## α-cristobalite SiO2(101) with 2.4 OSiMe3 and 2.4 OH per nm², Br atom (bonded to Hf; accepting an H bond from O; one of 4 alike) of intact adsorbed HfBr4, coverage 0.61 per nm²
PBEsol ΔSCF on r2SCAN+rVV10 geometries results
remark: not checked against measurements; one of several forms of this termination
core-level Br 3d5/2 binding-energy shift (relative to Br bonded to Hf in gaseous HfBr4): -1.88 eV

## one Li atom on an ideal, vacancy-free InSe ML membrane (freestanding)
r2SCAN+rVV10 results
remark: this method missed its lab check; may not be converged
binding energy (at its deepest site, against the free atom, positive if bound): 1.59 eV
energy relative to the free atom (at the transition state for passing through): -0.43 eV
energy relative to bulk Li (at its deepest site): 0.03 eV
energy relative to bulk Li (at the transition state for passing through): 1.19 eV

## Bi-doped polar orthorhombic Hf0.5Zr0.5O2 (Pca2₁) with Bi on 12.5% of cation sites and charge-compensating vacancies on 3.12% of O sites, zero pressure, one Hf14Zr14Bi4O62 SQS
r2SCAN meta-GGA results
remark: not checked against measurements
mean optical permittivity: 5.03

## the reaction I2* → 2 I* on Co(0001)
harmonic transition-state theory on r2SCAN+rVV10//rev-vdW-DF2 results
remark: the same calculation in rev-vdW-DF2 missed its lab check on barriers; no saddle, as the path falls straight to the products; a reactant or product has no intact minimum
log10 of the backward rate constant in s⁻¹ (300 °C, per site at unit coverages): -15.0

## clean Si0.5Ge0.5(001)-(2×1) surface, pseudomorphically strained to Si (−2.0% strain), reaction As (adatom) + Si (top layer) → As (top layer) + Si (adatom) (an adatom's exchange into the top layer), periodic surface cell, 2.36 nm²
transition-state theory on RPBE//r2SCAN+rVV10 results
remark: not checked against measurements; one random arrangement of the alloy
log10 of the rate constant of crossing the barrier in s⁻¹ (400 °C): 6.1
log10 of the rate constant of crossing the barrier in s⁻¹ (600 °C): 7.7
log10 of the rate constant of crossing the barrier in s⁻¹ (800 °C): 8.7
log10 of the rate constant of crossing the barrier in s⁻¹ (1000 °C): 9.4

## GaP (gallium monophosphide), N_i, in the lowest-lying minimum on its diffusion path
HSE06 hybrid DFT results
remark: not checked against measurements
lowest principal value of the elastic dipole (positive if it expands the crystal) (charge 0): -1.9 eV
middle principal value of the elastic dipole (positive if it expands the crystal) (charge 0): 6.7 eV
highest principal value of the elastic dipole (positive if it expands the crystal) (charge 0): 13.1 eV

## zinc-blende AlAs (space group F-43m), H on As's site
r2SCAN with HSE06 band edges results
remark: a further charge may be stable
highest stable charge: 2 e

## wurtzite Al0.67Sc0.33N with B on 16.7% of the cation sites, (0001) film at 0% biaxial strain, one quasi-random Al24Sc16B8N48 cell
DFT (PBEsol) results
remark: not checked against measurements
static permittivity perpendicular to c (at fixed strain): 11.74
static permittivity along c (at fixed strain): 18.04